a-SiO2 with OH coverage of 4.1 nm⁻², C atom (in a molecule with no bond to the surface; bonded to 3 H and O; one of 3 alike) of intact adsorbed Si(nPr)(OMe)3, coverage 0.69 per nm²
functional: HSE06 ΔSCF on r²SCAN+rVV10 geometries
remark: its lab check passed, but had no case like this; one small patch, and a learned potential made the glass; the surface is metastable, as it has a lower form
carbon 1s ionisation energy referred to the adsorbate-free surface's vacuum level after calibration against a single measured line: 292.15 eV

interstitial O in amorphous In-Ga oxide (In:Ga = 1:2), at a site where it rests at charge 0 as a peroxide ion, with O bonded to Ga at 1.95 Å, In at 2.25 Å, and O bonded to Ga at 1.97 Å, In at 2.30 Å
functional: HISS
remark: a learned potential made the glass; not checked against measurements, and a related check on crystals missed; a single hole may be bound too weakly; one site in one model; includes a lasting rearrangement of the glass; a lower form of another sort isn't counted
effective U of the defect: -1.07 eV

gas-phase reaction Ti(MeCp)(NMe2)3 → Ti(MeCp)(NMe2)2 + NMe2
functional: a collision-limit estimate on ωB97M(2)//PBE0-D3(BJ)
remark: not checked against measurements
log₁₀ of the upper-bound high-pressure-limit rate coefficient in s⁻¹ at 200 °C: -11.9
log₁₀ of the upper-bound high-pressure-limit rate coefficient in s⁻¹ at 300 °C: -6.3
log₁₀ of the upper-bound high-pressure-limit rate coefficient in s⁻¹ at 400 °C: -2.4

Sc-doped monoclinic Hf0.5Zr0.5O2 (P21/c) with 6.25% of cation sites doped, charge-compensating O vacancies on 1.56% of O sites and uncompensated O vacancies on a further 1.56%, stress-free, one quasi-random Hf15Zr15Sc2O62 cell
functional: PBEsol
remark: not checked against measurements
energy relative to the polar o-phase (Pca2_1): -48.8 meV per formula unit